Simulation summary

Compound  Symmetry  Case  Theory  Remark  Result
Ag  I4/mmm  -  PBEsol  -  mean density of states in a window of roughly ±0.2 eV centred on EF 0.284 states/eV per atom; Fermi velocity averaged over the Fermi surface 13.78 10⁵ m/s
Hf3Ge3N8  #146  -  PBE  doubtful  static k value 16
NaAuH2O2  #6  at 4 GPa  PET-OMat-S (machine-learned potential)  -  volume per atom 11 Å^3/atom
SnGe2Si3N8  #6  -2% uniaxial strain along [001]  PBE  -  computed minimum direct band gap 2.494 eV